Calculated properties

Compound, Symmetry, Functional, Result
LiBa2Ag3Bi4, #115, r2SCAN meta-GGA, bulk modulus 45 GPa
TlSbO4, P21/c, DD-r²SCANH with spin-orbit coupling, excess of the least direct gap over the band gap by DD-r2SCANH 0.06 eV